DFT results

We ran DFT (PBEsol) on Pb2Cd2SnSe5 [P-1] (remark: doubtful: the gap is so narrow that the bands may be inverted) and found that its mh* (harmonic average over directions) is 0.325 m_0. When UCd2O5 [C2/c] (+2% biaxial strain in the (001) plane) is calculated with r2SCAN meta-GGA (remark: doubtful: two programs disagree under PBEsol), the mh* (harmonic average over directions) is 2.132 m_0.